DFT results

Calculations on Cs2SnCl2At2(100) surface (space group I4/mmm) (13.9 Å film) with r2SCAN yield a computed smallest direct gap of 1.998 eV.